Computed values

Crystal & Space group & System & Method & Remark & Result \\
\hline
rhombohedral AsScSeY & R3m, rhombohedral & V_As^{0} defect, vs. pure elements, 28 atoms/cell & LDA & doubtful: it includes the strain energy of another functional's geometry & defect formation energy 4.15 eV \\
monoclinic Au4Ga2InMgY8 & P2/m, monoclinic & - & PBEsol & - & density 7.926 g/cm³; mean distance to the nearest neighbour 3.003 Å; lattice constant a 8.807 Å; lattice constant b 5.076 Å; lattice constant c 8.846 Å; β of the conventional cell 109.7 ° \\
orthorhombic CuMg2Y2 & Ibam, orthorhombic & - & PBEsol & without LO-TO splitting & top optical phonon 262 cm⁻¹ \\
GeBi4STe6 & P-3m1 & Sn substituting for Bi (next to 6 Te), 1 in 12 & vdW-DF-cx & doubtful: it includes the strain energy of another functional's geometry & substitution energy 0.09 eV \\
tetragonal F8Li2U & I4/mmm, tetragonal & - & r2SCAN & - & volume 12.3 Å³ per atom \\
Nb2RuTe4 & C2/m & (110) surface, 7.1 Å film & PBEsol & - & density of states within about 0.2 eV of the Fermi level 0.635 states/eV per atom \\
monoclinic Fe2OsP4Ru & Pm, monoclinic & - & SevenNet-0 (machine-learned potential) & doubtful: it relaxed to a cell whose proportions differ from the given one's by over 8% & bulk modulus 203 GPa \\
monoclinic O3SrTc & C2/m, monoclinic & (001) slab, film thickness 8.2 Å & HSE06 & - & mean distance to the nearest neighbour 1.963 Å; distance between the film's outermost nuclei 6.673 Å; shortest distance between two atoms 1.726 Å \\